Computed values

* BaCu(CO3)F2 [P63/m, No. 176]: r2SCAN and HSE06 static k value 10